Calculated properties

Within GGA-PBE, a neutral nitrogen vacancy (site 1 of 5) in GaB$_{5}$N$_{5}$P in P3m1 (48-atom supercell) is found to have a mean outward NN displacement Δr around the defect of -0.378 Å and a maximum atomic displacement in the host lattice of 1.620 Å.
EuSe in Fm$\bar{3}$m was studied in GGA-PBE (remark: doubtful), where its D(E) averaged from about 0.4 eV below to about 0.4 eV above E$_{F}$ equals 0.212 states/eV per atom and its spin polarization P close to the Fermi level equals 82.62 %.
Experimentally, undoped GeTe (R3m) has an optical gap of 0.8 eV (crystalline, approximate absorption edge, probably Burstein-shifted above the true gap). Within HSEsol, a neutral germanium-on-tellurium antisite in alpha-GeTe in R3m (32-atom supercell) (remark: doubtful) is found to have a computed widest band gap in the vicinity of the Fermi level of 0.589 eV, a computed highest occupied to lowest unoccupied eigenvalue gap of 0.000 eV and a total magnetic moment per cell of 0.000 μB.
A neutral zinc vacancy (site 3 of 3) in CdZn$_{5}$ in P$\bar{6}$m2 (24-atom supercell) was studied in r²SCAN, where its mean outward NN displacement Δr around the defect equals -0.067 Å and its maximum atomic displacement in the host lattice equals 0.134 Å.
CdTaVO6 in Cm was studied in optB88-vdW (remark: doubtful), where its direction-averaged hole mass m$_{h}$ (harmonic mean) equals 1.389 m_e.
Fe2Ni3 in C2/m was studied in EAM (force field) (remark: without LO-TO splitting), where its highest-frequency Γ mode without LO–TO splitting equals 420 1/cm.
Si$_{2}$GeSn in R3m was studied in HSE, where its computed widest band gap in the vicinity of the Fermi level equals 0.625 eV and its computed highest occupied to lowest unoccupied eigenvalue gap equals 0.625 eV.
A (0001) film of K (t ≈ 8 Å, outermost K atoms replaced with Cs) was studied in PBE+D3(BJ), where its D(E) averaged from about 0.2 eV below to about 0.2 eV above E$_{F}$ equals 0.985 states/eV per atom.
Within WC, ZnCd3S4 in P-43m (remark: doubtful: it includes the strain energy of another functional's geometry) is found to have a formation enthalpy of -0.66 eV atom⁻¹.
HfTiVN3 in P3m1 was studied in GGA-PBEsol, where its D(E) averaged from about 0.4 eV below to about 0.4 eV above E$_{F}$ equals 0.510 states/eV per atom.
A zirconium dopant on a hafnium site in Pb$_{2}$HfTiO$_{6}$ in Pmm2 (1-in-4 replacement) was studied in GGA-PBE, where its lattice constant a equals 4.051 Å, its lattice parameter b equals 8.008 Å, its unit cell dimension c equals 4.320 Å, its average of the 6 shortest interatomic distances from the doping site equals 2.122 Å and its lattice volume change on a per-atom basis equals 0.651 %.
CuPt in P4/mmm was studied in PET-OMat-S (machine-learned potential), where its average volume per atom equals 13.8 Å³/atom.
Within PET-OMat-S (machine-learned potential), a neutral Mn vacancy (next to 4 Mn and 4 Ru) in inverse Heusler Mn2RuSi in F-43m (32-atom cell, from the pure elements) is found to have an energy of formation of 1.90 eV.
Pd4Te5Se3 in P3m1 was studied in PET-OMAD-S (machine-learned potential), where its bulk elastic modulus equals 71 GPa.
A phosphorus dopant on a sulfur site (4-fold site) in AgTaS$_{3}$ in Cmcm (1-in-18 replacement) was studied in AM05, where its D(E) averaged from about 0.4 eV below to about 0.4 eV above E$_{F}$ equals 0.149 states/eV per atom.
Within GGA-PBEsol, Bi substituting for Sn (next to 3 S and 3 Se) in TiSn2S3Se3 in P3m1 (25% Bi) is found to have a D(E) averaged from about 0.4 eV below to about 0.4 eV above E$_{F}$ of 0.244 states/eV per atom.
Within GGA-PBEsol, Na$_{4}$O$_{12}$I$_{3}$Br in R3 is found to have a theoretical density of 4.002 g cm⁻³, an avg. NN distance r$_{NN}$ of 1.910 Å, a lattice constant a of 9.542 Å, a unit cell dimension c of 11.75 Å, a mean Br–neighbor distance (3 nearest neighbors) of 1.688 Å and a mean I–neighbor distance (3 nearest neighbors) of 1.830 Å.
the 3R-LaCuO$_{2}$(11$\bar{2}$0) surface (7.6 Å thick) was studied in GGA-PBEsol, where its valence band maximum below the vacuum level equals 3.64 eV.
Sn$_{3}$N$_{2}$P$_{2}$ in P2$_{1}$/m was studied in GGA-PBEsol, where its lattice constant a equals 8.146 Å, its lattice parameter b equals 3.924 Å and its unit cell dimension c equals 9.370 Å.
Within HSE, a sheet of MoTe$_{2}$ (remark: doubtful: the step to a band edge, which was taken from another method's bands, may not hold here) is found to have a valence band maximum below the vacuum level of 5.21 eV.
Cu substituting for Ni (site 2 of 2) in Fe2CoNi3B6 in Amm2 (1 in 6) was studied in r²SCAN (remark: doubtful: it includes the strain energy of another functional's geometry), where its substitution energy equals 1.23 eV.
InGaAlN$_{3}$ in Cm was studied in GGA-PBEsol, where its computed band gap E$_{g}$ equals 1.14 eV.
A sheet of SnGeSe$_{4}$ in P2/m (layer count 2) was studied in vdW-DF-cx, where its valence band maximum below the vacuum level equals 5.92 eV.
Within HSEsol, AgMnPO4 in P-1 is found to have a computed widest band gap in the vicinity of the Fermi level of 2.870 eV, a computed highest occupied to lowest unoccupied eigenvalue gap of 2.870 eV and a highest spin magnetic moment among all atomic sites of 4.588 μB.
Within GGA-PBE, a sheet of PbZrS$_{2}$F$_{2}$ is found to have a computed widest band gap in the vicinity of the Fermi level of 2.001 eV and a computed highest occupied to lowest unoccupied eigenvalue gap of 2.001 eV.
Hf$_{2}$ZrCN$_{2}$ in I4mm was studied in GGA-PBEsol, where its D(E) averaged from about 0.4 eV below to about 0.4 eV above E$_{F}$ equals 0.246 states/eV per atom.
BaSi in Cmcm was studied in GGA-PBEsol, where its D(E) averaged from about 0.2 eV below to about 0.2 eV above E$_{F}$ equals 0.360 states/eV per atom.
Ni substituting for Zn (site 1 of 2) in MgZn2O3 in P3m1 (25% Ni) was studied in GGA-PBE, where its total magnetic moment per cell equals 2 μB and its highest spin magnetic moment among all atomic sites equals 1.472 μB.
An iron dopant on a copper site in θ-Al$_{2}$Cu (1-in-8 replacement) was studied in GGA-PBEsol, where its D(E) averaged from about 0.4 eV below to about 0.4 eV above E$_{F}$ equals 0.399 states/eV per atom.
the Ta$_{2}$O$_{5}$(010) surface in Pmmn (19.5 Å thick) was studied in GGA-PBEsol, where its surface energy per unit area equals 0.74 J m⁻².
P substituting for S (6-fold site) in AgAlS2 in P3m1 (25% P) was studied in PBE+rVV10L, where its computed highest occupied to lowest unoccupied eigenvalue gap equals 0.000 eV.
Within GGA-PBEsol, the V$_{3}$GeN(110) surface in Cmcm (11.5 Å thick) is found to have an E$_{vac}$ − E$_{F}$ of 3.89 eV.